Calculated properties

Ta_Cu in a-Cu50Zr50, mean over sites by DFT (r2SCAN) (remark: a learned potential made the glass) -> magnetic moment of Ta 0 μB, distance from Ta to its nearest atom 2.54 Å